formula; space group; case; theory; result
Cs2SeF2Cl4; I4/mmm, #139; uniaxial strain ∥ [110]: +2.25%; DD-RSH-CAM; calculated smallest direct gap 5.250 eV
HgGa2S2Se2; C2; +1.5% shear strain between [100] and [010]; HSE06 hybrid DFT; calculated smallest direct gap 2.152 eV
Sn2S3Te; P-3m1, #164; biaxial ε_∥ = -0.5%, (0001) plane; HSE06+D3(BJ); "calculated smallest direct gap 1.218 eV; energy relative to the unstrained cell 0.535 meV/atom; mean in-plane stress, positive in tension -0.722 GPa"
Ba3In2O6; I4/mmm; +2% biaxial strain in the (110) plane, other dimensions held; M08-SO; calculated smallest direct gap 5.000 eV
GeSi3; P-4m2, #115; biaxial ε_∥ = -0.75%, (001) plane; r2SCAN meta-GGA; calculated smallest direct gap 0.869 eV
Rb2Sr2AsSb; P4mm, #99; at the lattice parameters of Rb2Ca2AsSb; rSCAN; calculated smallest direct gap 1.654 eV
Ga2AlP3; P3m1, #156; -; DSH; calculated smallest direct gap 2.585 eV
CaZnSbH; R-3m; -; HSE06 hybrid DFT; calculated smallest direct gap 2.272 eV
Ga3VO7; R3m, #160; +2% (11-20) biaxial strain, out-of-plane dimension fixed; sX-LDA; calculated smallest direct gap 4.928 eV
MgAgInSe3; Cm, #8; -; revTPSS; calculated smallest direct gap 0.450 eV
LiSn2Br5; P-1, #2; at the lattice parameters of LiSn2Cl5; HSE06 hybrid DFT; calculated smallest direct gap 3.080 eV
MgCd2HgS4; I-42m, #121; -; HSE06 hybrid DFT; calculated smallest direct gap 2.176 eV